Simulation summary

With PBEsol ΔSCF on r²SCAN geometries, we obtain for the Si–O complex (Si_Y–O_i) in cubic Y2O3 (charge +1, on the Y site with 6 O at 2.25 to 2.33 Å, atom: Y with 7 O at 2.23 to 2.62 Å, 2.6 Å from the defect) (remark: such values missed their lab check, which had only other elements) an Y 3d core-level shift relative to the same site in the perfect crystal of 0.35 eV and an Y 3d binding energy minus its site-averaged value in the defect-free lattice of 0.32 eV. With HSE06 ΔSCF on r²SCAN geometries, we obtain for a substitutional Y atom (Y_Ge) in alpha-Ge (at the measured lattice, charge +1, atom: Y with 10 Ge at 2.69 to 3.65 Å, part of the defect) (remark: such values missed their lab check, which had only other elements; one k-point can split like atoms by about 0.3 eV) an Y 3d binding energy minus that of yttrium substituting for germanium in charge state -1 of -0.51 eV. With HSE06 ΔSCF on r²SCAN geometries, we obtain for the Y–H complex (Y_Hf–H_i) in monoclinic HfO2 (charge 0, atom: Y with 7 O at 2.15 to 2.35 Å and 1 H at 2.71 Å, part of the defect) (remark: such values missed their lab check, which had only other elements) an Y 3d binding energy minus that of yttrium substituting for hafnium in charge state -1 of 0.45 eV. With HSE06 ΔSCF on r²SCAN geometries, we obtain for Y replacing Zr (Y_Zr) in HfZrO4 [Pc, No. 7] (polar orthorhombic phase, Hf and Zr in alternate (001) planes, charge -1, atom: Y with 7 O at 2.15 to 2.35 Å, part of the defect) (remark: such values missed their lab check, which had only other elements) an Y 3d binding energy minus that of yttrium substituting for hafnium in charge state -1 of 0.02 eV. Calculations on Y replacing Si (Y_Si) in zinc-blende SiGe [F-43m, No. 216] (an ordered alloy, charge +1, atom: Y with 4 Ge at 2.70 to 2.86 Å and 4 Si at 3.41 to 3.42 Å, part of the defect) with r²SCAN ΔSCF (remark: such values missed their lab check, which had only other elements; one k-point can split like atoms by about 0.3 eV) yield an Y 3d binding energy minus that of yttrium substituting for silicon in charge state -1 of 0.38 eV, an Y 3d initial-state CLS vs. Y_Si (q = -1) of 0.43 eV and a final-state component of the Y 3d CLS (vs. Y_Si with q = -1) of -0.05 eV. With PBEsol ΔSCF on HSE06 geometries, we obtain for a Y atom (bonded to 6 O at 2.17 to 2.45 Å; 0.3 Å into the amorphous SiO2 from the interface) in a stack of amorphous Y2O3 on an amorphous SiO2 substrate (remark: atoms' shifts narrowly missed their lab check; one small model of the interface; includes this model's interface dipole) an Y 3d core-electron binding energy shift (ΔCEBE), with the a-Y2O3 interior average set to zero of 0.66 eV, an initial-state Y 3d core-level shift with respect to the average line position inside the a-Y2O3 of 0.28 eV and a final-state screening component of the Y 3d XPS shift from the mean line in the bulk-like region of the amorphous Y2O3 of 0.38 eV. Calculations on the Y–H complex (Y_Ti–H_i) in anatase (TiO2) (charge 0, atom: Y with 6 O at 2.11 to 2.29 Å, part of the defect) with r²SCAN ΔSCF (remark: such values missed their lab check, which had only other elements) yield an Y 3d binding energy minus that of yttrium substituting for titanium in charge state -1 of 0.37 eV, an Y 3d initial-state CLS vs. Y_Ti (q = -1) of 0.33 eV and a final-state component of the Y 3d CLS (vs. Y_Ti with q = -1) of 0.04 eV.